At the transition-state theory on optB88-vdW//r²SCAN+rVV10 level, the reaction [C4H10O3P]H* + Hf(NMe2)4 → [C4H10O3P]Hf(NMe2)3* + HNMe2 (Hf(NMe2)4 = tetrakis(dimethylamido)hafnium) at a full inhibitor layer of butylphosphonic acid (bound by BuPO3H2 → PC4H10O3* + ½ H2; 5.4 per nm²), less one molecule per cell, on bare W(110) (1.48 nm² cell, gas at 10 Pa) (remark: not checked against measurements; a chelated product may be lower; a product has no bond to the surface, and might desorb; the reference layer relaxed to a lower form; with estimated vibrations) shows a log10 of the reverse rate constant in s⁻¹ (250 °C) of 10.7.
According to r²SCAN, a Zn atom (bonded to 4 O at 1.90 to 2.15 Å) in amorphous Ga-Zn-O with Ga:Zn = 1:2 (pristine, quenched model 2) (remark: such values missed their lab check; a learned potential made the glass) has a quadrupole coupling C_Q of ⁶⁷Zn of 27.5 MHz and a field-gradient asymmetry η of 0.66.
According to HISS, host Al-O bond close to the interface of an amorphous Al2O3 film on amorphous InGaZn4O7 (1.3 Å into the amorphous Al2O3 from interface 2, total charge 0, reaction: among the atoms of Al-O + HF, a step that breaks Ga-O, In-O, Zn-F, Zn-O, O-Al, O-H, Al-O and Al-O and forms In-O, Zn-O, O-Al, O-H, O-Al, Al-O, Al-F and Al-F) (remark: one path at one site in one model; not checked against measurements) has an energy of the initial state relative to the neutral site alone and HF in the gas of -0.02 eV and an energy of the final state relative to the neutral site alone and HF in the gas of 0.55 eV.
At the PBE0-D3(BJ)//ωB97X-D3(BJ) level, bond scission in a free Mo(CO)2(PH3) molecule to form Mo(CO)(PH3) and CO (remark: not checked against measurements; a ground state's spin is unsure) shows a bond dissociation energy at 0 K of 2.68 eV.
At the PBE0-D3(BJ)/SMD//B3LYP-D4 level, water-induced Ga–P bond scission in aqueous Ga(OH)2(H2O)-PH2 (a molecular model of GaP) (1 further explicit water, in pure water, hydrolysis) (remark: this method missed its lab check; the metal has fewer neighbors than in many solids, so may react far more easily than its film; the metal may hold too few waters; ωB97M-V's barriers on metals are below measured ones) shows a Gibbs energy barrier at 25 °C (largest rise from the reactants or any minimum reached first) of 61.2 kJ/mol and a log10 of the Eyring rate per bond in s⁻¹ (25 °C, in pure water) of 2.1.
According to RPBE//rev-vdW-DF2, *CH2CH(CH)O + *O → *CH2CH(C)O + *OH on Mo(321) has an activation barrier from the separately adsorbed reactants of 1.36 eV.
According to ωB97M-V without VV10//ωB97X-D3(BJ), gaseous Fe(PF3)2 (name: bis(trifluorophosphine)iron) has a dipole moment of 4.43 D.
According to HSE06, the Cu interstitial in monoclinic HfO2 (charge state +2, total spin 1/2, approximate point group Ci (-1)) has a net spin on all the Cu atoms of 0.64 electrons, a net spin on all the Hf atoms of -0.01 electrons and a net spin on all the O atoms of 0.37 electrons.
According to HSE06, Zn and Mo co-doped wurtzite AlN (25% and 8.33% of cation sites, respectively) (zero stress, single Al32Zn12Mo4N48 SQS, monodomain state) (remark: the same calculation in r2SCAN+rVV10 missed its lab check) has a piezoelectric constant d33 of 5.5 pm/V, a piezoelectric constant d31 of -2.1 pm/V, a piezoelectric constant d15 of -2.6 pm/V and a piezoelectric constant d33,f of a clamped film (along c) of 4.13 pm/V.
According to RPBE + transition-state theory with r²SCAN vibrations, the Al adatom on Al-terminated θ-CuAl2(110) (surface reconstructed within the as-cleaved cell, lowest-energy structure found) (remark: the same calculation in r2SCAN missed its lab check on pure metals' adatoms) has a log10 of the defect's own diffusion coefficient in cm²/s at 300 °C (across [1-11]) of -4.9, a log10 of the surface mass-transport diffusivity δD in cm³/s at 100 °C (across [1-11], stoichiometric crystal) of -18.2, a log10 of the surface mass-transport diffusivity δD in cm³/s at 300 °C (across [1-11], stoichiometric crystal) of -15.3 and a log10 of the surface mass-transport diffusivity δD in cm³/s at 400 °C (across [1-11], stoichiometric crystal) of -14.5.
According to LAK on r²SCAN geometries, a Zn atom (neighbours O at 1.89, 1.92 and 1.97 Å; nearest metal Ga at 2.91 Å; 2.0 Å from the defect) at an O vacancy holding one H (charge 0; as H on metal; the missing O was bonded to 2 Ga and 1 Zn; nearest metals Ga at 1.8 Å, Zn at 2.0 Å, Ga at 2.2 Å, Ga at 2.6 Å and Ga at 2.8 Å) in amorphous Ga-Zn-O with Ga:Zn = 5:1 (remark: not checked against measurements; a learned potential made the glass; the isotropic part lacks core polarization; this form is never the stable one in HSE06) has an isotropic ⁶⁷Zn hyperfine coupling of 131 MHz, a principal ⁶⁷Zn hyperfine value (smallest in size) of 122 MHz, a principal ⁶⁷Zn hyperfine value (middle in size) of 123 MHz and a principal ⁶⁷Zn hyperfine value (largest in size) of 147 MHz.
According to PBEsol on HSE06 geometries, interstitial Al in α-Al2O3 [R-3c] (charge -2, spin 1/2, about C3 symmetry, nucleus: O with 4 Al at 1.85 to 1.94 Å, 1.89 Å from the atom with the most spin, mean of 3 alike) (remark: the state is in doubt) has an isotropic ¹⁷O hyperfine coupling a of -41.0 MHz, an axial ¹⁷O hyperfine coupling b (A∥ = a + 2b) of -6.70 MHz, a quadrupole coupling eQVzz/h of ¹⁷O of -2.17 MHz and a net spin on the atom (in its Voronoi cell) of 0.053 electrons.